Computed values

Compound  Space group  Theory  Formation energy [eV atom⁻¹]  experimental value
KP2N3F2  P31m  DFT (r2SCAN)  -1.51  -
Na5PdSb2  R-3m  DFT (r2SCAN)  -0.48  -
α-Zr  P63/mmc  DFT (r2SCAN)  0.01  -
HfPI  Pmmn  HSE06+D3  -1.04  -
CaVB4  P6/mmm  DFT (PBEsol)  -0.53  -
PdPt7  Fm-3m  DFT (r2SCAN)  -0.01  -
NaLiAl2Te4  I-4  r²SCAN+rVV10  -0.80  -
Nd3GaO6  Cmc21  DFT (r2SCAN)  -3.29  -
CaMg4Pd  Cmcm  DFT (r2SCAN)  -0.33  -
LuYIr2  Fm-3m  DFT (PBEsol)  -0.80  -
MgAl3Te4I  P3m1  r²SCAN+rVV10  -0.65  -
SrCa  Pm-3m  DFT (r2SCAN)  0.03  -
NaIr(HF2)2F2  C2/m  DFT (r2SCAN)  -1.84  -
Ba2HfZrO6  P4/mmm  DFT (r2SCAN)  -3.62  -
Sb2O3 (diantimony trioxide)  Cmc21  r²SCAN+rVV10  -1.43  Sb2O3 (phase not stated): formation enthalpy -708.8 kJ/mol (298 K)
Tl3OBr  P63/mmc  r²SCAN+rVV10  -0.78  -
NaPa3O8  C2/m  optB86b-vdW  -3.62  -
P2O3S2  R3  DFT (r2SCAN)  -1.32  -
Ga2GeI8  C2/m  rev-vdW-DF2  -0.41  -
CsKV2S6  P1  DFT (r2SCAN)  -1.14  -
LuZn3N3  P63/mmc  hybrid DFT (HSE06)  -0.52  -
ScFeZnGa4  P4/mmm  DFT (r2SCAN)  -0.34  -
HfAuGa  P-6m2  DFT (r2SCAN)  -0.57  -
TlBAs2  I-42d  DFT (r2SCAN)  0.15  -